Simulation summary

crystal	space group	system	method	remark	ionization potential [eV]
AuAlClBr<sub>3</sub>	-	substitutional selenium on the bromine site (site 2 of 3) in a sheet, 1 in every 18 substituted	TASK	doubtful	7.06
(010) Ca<sub>2</sub>NiWO<sub>6</sub> surface	P2<sub>1</sub>/c, no. 14	8.3 Å thick film	r2SCAN meta-GGA	-	5.42
(10-10) SrSn<sub>2</sub>Se<sub>3</sub> surface	P-3m1, no. 164	7.4 Å thick film	r2SCAN meta-GGA	-	4.99
(010) SrSiO<sub>3</sub> surface	Pna2<sub>1</sub>, no. 33	11.3 Å thick film	DFT (PBEsol)	-	5.57
(11-20) RbScGeBr<sub>6</sub> surface	P312, no. 149	10.5 Å thick film	DFT (PBEsol)	-	6.25
(010) AgSbS<sub>2</sub> surface	Pnma, no. 62	9.6 Å thick film	HSE06 hybrid DFT	-	6.05
MgSn<sub>2</sub>O<sub>3</sub>	Pmmn, no. 59	2D form, 2 monolayers	PBEsol+D3(BJ)	-	4.27
(001) Li<sub>3</sub>Ba<sub>2</sub>NbN<sub>4</sub> surface	C2/c, no. 15	14.3 Å thick film	optB88-vdW	-	3.29
KAuC2	P4/mmm	(110) surface, 14.9 Å film	TPSS	-	4.85
InAlS<sub>3</sub>	C2/m, no. 12	2D form, 1 monolayer	HSE06+D3	-	7.67
PtSn<sub>2</sub>Nb<sub>2</sub>S<sub>10</sub>	Cm, no. 8	2D form, 2 monolayers	HISS	-	6.16
SrGeSe3	C2/m	(001) surface, 18.8 Å film	DFT (PBEsol)	-	4.97
BeAg2SnS4(100) surface	I-4	d_slab = 14.1 Å	DFT (PBEsol)	-	5.33
(101) La<sub>2</sub>Sc<sub>4</sub>Ge<sub>3</sub>O<sub>2</sub> surface	I4/mmm, no. 139	8.4 Å thick film	r2SCAN meta-GGA	-	2.66
(010) ordered AgGe<sub>0.5</sub>Si<sub>0.5</sub>S<sub>2</sub> surface	Pmn2<sub>1</sub>, no. 31	12.8 Å thick film	r2SCAN meta-GGA	-	5.62
At<sub>2</sub>Br	-	substitutional iodine on the bromine site in a sheet, 1 in every 12 substituted	r²SCAN+D4	doubtful	6.16